{"formula": "Ga3AlP2SbAs", "sg": "P1", "xc": "rSCAN", "remark": "doubtful: it includes the strain energy of another functional's geometry", "E_mix (ref. Ga3AlP2Sb2 and Ga3AlP2As2, both Pm) [meV/atom]": 11.71}